{"formula": "La₆YIn₅", "sg": "Cmmm", "xc": "r2SCAN", "volume [Å³/atom]": 31.7}
{"formula": "KTlNpCl₆", "sg": "P-31c", "xc": "r²SCAN+U", "sizes of spin moments (with spin-orbit coupling, Np) [μB]": 2.73, "net spin moment (with spin-orbit coupling) [μB per formula unit]": 2.87}
{"formula": "Sc₄SbPTe₂", "sg": "P2/m", "xc": "r2SCAN", "bulk modulus [GPa]": 74}
{"formula": "CsRhMo2O8", "sg": "P-3m1", "xc": "r2SCAN", "elastic constant (C11) [GPa]": 94.4, "elastic constant (C12) [GPa]": 50.7, "elastic constant (C13) [GPa]": 17.2, "elastic constant (C33) [GPa]": 25.4, "elastic constant (C44) [GPa]": 20.2, "elastic constant (C14) [GPa]": 2.3}